| crystal | space group | case | functional | remark | substitution energy E_sub [eV] |
|---|---|---|---|---|---|
| Hf2ZrN2 | R3m | O substituting for N (site 1 of 2), 1 in 14 | hybrid DFT (HSE06) | - | -1.41 |
| Ti2TaMoCo8 | Pmm2 | Hf substituting for Ti (next to 12 Co, 2 Ta and 2 Ti), 1 in 4 | vdW-DF2 | doubtful: it includes the strain energy of another functional's geometry | -0.23 |
| SrScPd2Al | I-4m2 | Pb-for-Al substitution (PbAl), substituted fraction x = 1/5 | DFT (PBEsol) | - | 0.47 |
| La2Ni4GeP3 | Cmm2 | Se substituting for P (site 3 of 3), 1 in 9 | GAM | doubtful: it includes the strain energy of another functional's geometry | 0.64 |
| Li8N2Te | I41md | Bi-for-Te substitution (BiTe), substituted fraction x = 1/4 | PET-OMat-S+D3(BJ) (machine-learned potential) | - | 1.59 |
| HCuOF | P21/c | Ag-for-Cu substitution (AgCu), substituted fraction x = 1/8 | TM | doubtful: it includes the strain energy of another functional's geometry | 1.53 |
| InGa7P6Sb2 | Pm | Sn-for-Sb substitution (SnSb) (next to 3 Ga and 1 In), substituted fraction x = 1/4 | MACE-MPA-0+D3(BJ) (machine-learned potential) | - | 0.50 |
| Zn6S5Te | R3 | Cl substituting for S (site 3 of 3), 1 in 20 | PET-OMat-S (machine-learned potential) | - | 0.27 |
| HfZrB4 | P6/mmm | Ti-for-Zr substitution (TiZr), substituted fraction x = 1/4 | DFT (r2SCAN) | - | 0.22 |
| Pb4SnSeTe4 | R-3m | In substituting for Sn, 1 in 4 | DFT (PBEsol) | - | 0.27 |
| Pt6CuSb | Fm-3m | Bi-for-Sb substitution (BiSb), substituted fraction x = 1/4 | DFT (r2SCAN) | - | 0.94 |
| Sc4IrPt2Zn | R-3m | La-for-Sc substitution (LaSc) (8-fold site), substituted fraction x = 1/16 | DFT (PBEsol) | - | 1.26 |